reaction hfac* → CF3C(O)CC(CF3)O* + H* on Al-terminated θ-CuAl2(001), hfac: hexafluoroacetylacetonate | harmonic transition-state theory on RPBE//rev-vdW-DF2 (remark: the surface itself rearranges; the saddle has no imaginary mode on a rigid slab; a much lower path may exist) | log10 of the forward rate constant in s⁻¹ (200 °C) -7.2 | log10 of the forward rate constant in s⁻¹ (300 °C) -3.6 | log10 of the forward rate constant in s⁻¹ (400 °C) -1.1
α-gallium nitride, substitutional scandium impurity at the gallium site complexed with the nitrogen vacancy, net spin 0 μB at charge +3 and 1 μB at charge +2, in a metastable form at charge +3 | DD-r2SCAN (remark: the pair isn't bound at some charges) | mass-weighted displacement ΔQ between the charge states (+3/+2) 3.37 amu^½ Å | largest displacement of an atom between the charge states (+3/+2) 0.23 Å